First-principles data

With r²SCAN, we obtain for a Zn atom (bonded to 4 O; 2.95 Å from the defect) at an O vacancy (charge 0; the missing O was bonded to 4 Zn; nearest metals Zn at 1.7 Å, Zn at 1.9 Å, Zn at 2.1 Å, Zn at 2.8 Å and Zn at 2.9 Å) in a-InZnO (In:Zn = 1:5) (remark: not checked against measurements; a learned potential made the glass; it may ionize in a larger cell; with the core hole its sign may differ) an initial-state zinc 1s core-electron binding energy minus its mean value in the film without defects of -0.38 eV and an initial-state ΔBE(Zn 1s) vs. the same atom without the defect of -0.04 eV. With RPBE//rev-vdW-DF2, we obtain for the formation of Ti(NH)* and CH3CH(CH3)OH* from Ti(CH3CH(CH3)OH)(NH)* on TiN(100) terminated by both N and Ti atoms (remark: this method puts whole depositions too far uphill) a ΔEr (each adsorbed species calculated separately) of 0.57 eV. Calculations on the etch step (*N)2(*NH)Zr(NH2) + HCl(g) → (*N)2(*NH)ZrCl + NH3(g) (HCl replacing NH2; Zr in place of the reacting Si atom; the site also has a dative bond to *NH) on β-Si3N4(0001) with 6.0 NH2 and 6.0 NH per nm² (1.50 nm² cell) with r²SCAN+rVV10 yield a change in outward dipole moment per cell after the reaction step and removal of any gaseous product, relative to the surface before the step of -0.42 e Å. Calculations on Na_Ga in hexagonal gallium(III) nitride (charge +1, spin 3/2, about C3v symmetry, nucleus: N with 3 Ga at 1.90 to 1.91 Å and 1 Na at 2.22 Å, 3.55 Å from the atom with the most spin) with PBEsol on HSE06 geometries yield a ¹⁴N isotropic hyperfine coupling constant of 3.52 MHz, a ¹⁴N anisotropic hyperfine constant b (A∥ = a + 2b) of 4.03 MHz, a ¹⁴N nuclear quadrupole coupling constant of -0.15 MHz and a ∫(ρ↑ − ρ↓) dV over the atom's Voronoi cell of 0.283 electrons. With ωB97M-V/SMD//B3LYP-D4, we obtain for the aqueous reaction HF + H4O4Si2 (SMILES O[Si]1(O)O[SiH2]O1) → SiF(OH)2(OSiH2OH) (undissociated molecules at 1 mol/L in pure water, no explicit solvent) (remark: checked against only a few measurements; the continuum hydrates HF too weakly) a G(products) − G(reactants) at 25 °C of -117.2 kJ/mol and an electronic energy change of the reaction of -151.2 kJ/mol. Calculations on the gas-phase reaction AlCl2(NiPr2) → AlCl2(NHiPr) + propene with transition-state theory on ωB97M(2)//PBE0-D3(BJ) (remark: not checked against measurements) yield a log10 k∞ (s⁻¹) at 200 °C of -19.4, a log10 k∞ (s⁻¹) at 300 °C of -13.6 and a log10 k∞ (s⁻¹) at 400 °C of -9.6. With ωB97M-V/SMD//B3LYP-D4 with no outer waters, we obtain for the aqueous [Mn(C3H4N2)(H2O)5]²⁺ ion (octahedral, sextet, ligand bound by 1 ring N, protonated at ring N; ligand, in any protonation state: pyrazole) an energy of the highest occupied molecular orbital of -9.600 eV, an orbital energy of the possibly diffuse LUMO of 0.362 eV, a solvation energy ΔE_solv in implicit solvent of -819.3 kJ/mol and a dipole moment (origin at the center of mass) of 8.92 D. With GGA-PBEsol, we obtain for the Σ19 (331)[1-10] symmetric tilt grain boundary in L12 Al3Sc (remark: not checked against measurements) an EGB of 1.078 J m⁻². With r²SCAN-D4//ωB97X-D3(BJ), we obtain for dissociative electron ionisation of an isolated IrH(PF3)2 molecule giving neutral Ir(PF3)2, H⁺ and 2 outgoing electrons (remark: not checked against measurements) a thermodynamic threshold (T = 0 K) of 16.79 eV. Calculations on the transition state of the gas-phase ligand exchange Cu(acac)2 + AlH3 → CuH(acac) + AlH2(acac) (doublet path, step 1 of 2; acac: acetylacetonate) with ωB97X-D3(BJ) yield a Cu–O distance (bond broken in the reaction) of 1.96 angstrom, a Cu-O Mayer bond order (bond broken by the reaction) of 0.74, an Al–H distance (bond broken in the reaction) of 1.66 angstrom, an Al-H Mayer bond order (bond broken by the reaction) of 0.69, a r_Cu–H (bond formed during the reaction) of 1.89 angstrom and a Mayer bond order (MBO) of the Cu–H bond created during the reaction of 0.30. With r²SCAN+rVV10//rev-vdW-DF2, we obtain for the reaction Mo(CH2CHCH2)* + O* → Mo(CH2CCH2)* + OH* on the Mo(111) surface (remark: this method puts whole depositions too far uphill) a ΔEr (each adsorbed species calculated separately) of 0.52 eV. Calculations on the unimolecular decomposition of SnF2Br2(g) to SnF2Br(g) and Br(g) with B2GP-PLYP-D3(BJ)//ωB97X-D3(BJ) (remark: not checked against measurements) yield a bond strength (BDE, 0 K) of 3.00 eV. Calculations on the elementary reaction Rh(acac)3(ads) → Rh(CH3C(O)CHC(CH2)O)(acac)2(ads) + H(ads) on the Rh(211) surface (acac: acetylacetonate) with RPBE//rev-vdW-DF2 yield a forward barrier Ea,fwd, referenced to the adsorbed reactant of 1.32 eV and an apparent activation barrier, referenced to the gas-phase reactant of 1.34 eV. Calculations on an N atom (bonded to N and C, and to Ru of the surface) of intact adsorbed benzotriazole on Ru(0001)-(2×2) with 0.25 ML of O in hcp sites (coverage 0.99 per nm²) with r²SCAN ΔSCF on r²SCAN+rVV10 geometries (remark: not checked against measurements) yield a core-level N 1s binding-energy shift (relative to N bonded to N and C in gaseous benzotriazole, after adding the adsorbate-free surface's work function) of -0.93 eV, an initial-state part of the N 1s shift (relative to N bonded to N and C in gaseous benzotriazole, after adding the adsorbate-free surface's work function) of 2.67 eV and a final-state (screening) part of the N 1s shift (relative to N bonded to N and C in gaseous benzotriazole, after adding the adsorbate-free surface's work function) of -3.60 eV. Calculations on a Zn atom (bonded to 4 O; 3.63 Å from the defect) at interstitial H (charge -1; as H on metal; nearest metals In at 1.8 Å, In at 1.9 Å, Zn at 2.9 Å, In at 3.0 Å and Zn at 3.4 Å) in a-InZnO (In:Zn = 2:1) with HSE06 on r²SCAN geometries (remark: such values missed their lab check; a learned potential made the glass; usually not the lowest form at this charge; the sign means little, as η is near 1) yield a ⁶⁷Zn NMR quadrupolar coupling parameter C_Q of 24.3 MHz. Calculations on (benzene)(1,3-cyclohexadiene)ruthenium adsorbed on amorphous Al2O3 film surface with an areal OH density of 7.2/nm² (1.11 nm² cell, gas at 10 Pa) with transition-state theory on HSE06-D3(BJ)//r²SCAN+rVV10 (remark: not checked against measurements; includes a surface proton's move; one patch of a glass that a learned potential made; the slab has a lower form) yield a log10 of the fractional coverage of physisorbed or chemisorbed intact molecules in equilibrium with the gas at 250 °C, not counting reactions of -3.9. With ωB97M-V/C-PCM//B3LYP-D4 with no outer waters, we obtain for the aqueous-phase ligand exchange between [WO2(OH)2(H2O)2] and HF yielding [WO2F(OH)(H2O)2] + H2O (remark: not checked against measurements, and ωB97M-V/SMD's mean absolute error on binding constants is 8.1 log units) a log K at 25 °C of 6.9. With scalar-relativistic Hartree-Fock, we obtain for an isolated pair of neutral K and Hf atoms (lowest electronic state found, relative to the separate atoms) (remark: not checked against measurements) an interaction energy at a separation of 0.7 Å of 590.1 eV, an interaction energy at a separation of 0.8 Å of 362.9 eV and an interaction energy at a separation of 0.9 Å of 229.8 eV. Calculations on Mo(C6H6)2 adsorbed on amorphous HfO2 film surface with an areal OH density of 6.7/nm² (1.19 nm² cell, gas at 10 Pa) with transition-state theory on ωB97M-V//r²SCAN+rVV10 (remark: not checked against measurements; a structure isn't fully relaxed; one patch of a glass that a learned potential made) yield a log10 of the fractional coverage of physisorbed or chemisorbed intact molecules in equilibrium with the gas at 250 °C, not counting reactions of -1.1. With ωB97M-V without VV10//ωB97X-D3(BJ), we obtain for gaseous AuCl2 (name: gold dichloride) a dipole moment μ of 0.00 D. With HSE06 (relaxed in HSE06), we obtain for nitrogen incorporated in place of oxygen in an amorphous In-Ga-O network (In-to-Ga ratio of 3 to 1) (at an O site originally bonded to Ga at 1.89 Å, Ga at 1.98 Å, In at 2.15 Å, In at 2.45 Å, Fermi level at the conduction band minimum, against ½N2 and ½O2) (remark: a learned potential made the glass; not checked against measurements, and a related check on crystals missed; one site in one model) a defect formation energy E^f[X^q] for q = +1 of 4.71 eV, a defect formation energy E^f[X^q] for q = 0 of 4.77 eV and a defect formation energy E^f[X^q] for q = -1 of 4.03 eV. With r²SCAN+rVV10, we obtain for Sn-doped monoclinic ZrO2 (P21/c) with 6.25% of cation sites substituted (stress-free, one quasi-random Zr30Sn2O64 cell) (remark: not checked against measurements) a theoretical band-gap energy (counting any defect levels) of 3.99 eV. With transition-state theory on HSE06-D3(BJ)//r²SCAN+rVV10, we obtain for Mo(CO)6 adsorbed on a full inhibitor layer of butanoic acid (bound by nPrCOOH + OH* → C4H7O2* + H2O; 3.4 per nm²), less one molecule per cell, on amorphous SiO2 with 4.1 OH per nm² (1.45 nm² cell, gas at 10 Pa) (remark: not checked against measurements; one patch of a glass that a learned potential made; the slab has a lower form; with estimated vibrations) a log10 of the fractional coverage of physisorbed or chemisorbed intact molecules in equilibrium with the gas at 250 °C, not counting reactions of -6.1. With LAK on r²SCAN geometries, we obtain for a Zn atom (bonded to 4 O and 1 H; to 4 O without the defect; 1.88 Å from the defect) at interstitial H (charge -1; as H on metal; nearest metals Zn at 1.7 Å, Zn at 1.9 Å, Zn at 2.1 Å, Ga at 2.7 Å and Zn at 2.7 Å) in amorphous InGaZnO4 with a low mass density of 5.53 g cm⁻³ (remark: such values missed their lab check; a learned potential made the glass; usually not the lowest form at this charge) a ⁶⁷Zn NMR quadrupolar coupling parameter C_Q of -19.7 MHz.